First-principles data

crystal  space group  case  functional  remark  mean Fermi velocity [×10⁵ m/s]
La2TeI2  R-3m  r2SCAN structure  r2SCAN + spin-orbit coupling  without dispersion, so weakly bound layers or chains may lie too far apart  4.63
Zr3AlN  Cmcm  r2SCAN structure, axes a < c < b  HSE  -  5.45
LuPb3  Pm-3m  at the r2SCAN equilibrium geometry  r2SCAN + spin-orbit coupling  -  7.64
ZrGa  I41/amd  at the r2SCAN equilibrium geometry  r2SCAN + spin-orbit coupling  -  4.23
Ca5Au2  C2/c  r2SCAN-optimized geometry with lattice parameters b < c < a  HSE  -  4.98
Y2BiO2  I4/mmm  at the r2SCAN equilibrium geometry  LAK  -  12.7
LaNiIn  P-62m  at the r2SCAN equilibrium geometry  r²SCAN  -  3.44
Lu4PdGa12  Im-3m  r2SCAN structure  HSE  -  8.10
HfCuSiAs  P4/nmm  at the r2SCAN equilibrium geometry  HSE  -  8.76
MgAl2  I41/amd  at the r2SCAN equilibrium geometry  HSE  -  13.3
Sr2Au6Ga3  R-3c  r2SCAN structure  r2SCAN + spin-orbit coupling  -  5.78
SrIrIn2  Cmcm  relaxed using the r2SCAN functional, a the shortest axis and b the longest  GGA-PBEsol  -  5.73
Ta5Ge3  I4/mcm  at the r2SCAN equilibrium geometry  r2SCAN + spin-orbit coupling  -  3.06
YRh2Si  P63/mmc  at the r2SCAN equilibrium geometry  r²SCAN  -  5.16
Y5Si3  P63/mcm  r2SCAN structure  GGA-PBEsol  -  2.44
Ta3S2  Aem2  crystal structure from r2SCAN, cell edges c, a, b in order of increasing length  GGA-PBEsol  its Fermi surface is small, so slight doping could change this greatly  2.03
skutterudite LaRu4P12  -  at the r2SCAN equilibrium geometry  r²SCAN  -  2.50
CaRh2Si2  I4/mmm  at the r2SCAN equilibrium geometry  r2SCAN + spin-orbit coupling  -  7.09
HfPdSi  Pnma  r2SCAN structure, axes b < a < c  r2SCAN + spin-orbit coupling  its Fermi surface is small, so slight doping could change this greatly  3.63
La7Ni16  I-42m  at the r2SCAN equilibrium geometry  GGA-PBEsol  -  1.81
Y5Pd2In4  Pbam  crystal structure from r2SCAN, cell edges c, a, b in order of increasing length  r2SCAN + spin-orbit coupling  -  3.86
β-W-type Nb3In  -  at the r2SCAN equilibrium geometry  r2SCAN + spin-orbit coupling  the lattice has imaginary phonons at 295 K in one or more functionals  2.88
PdBe12  I4/mmm  at the r2SCAN equilibrium geometry  HSE  -  7.53
LiPtIn2  Fm-3m  at the r2SCAN equilibrium geometry  r2SCAN + spin-orbit coupling  -  11.7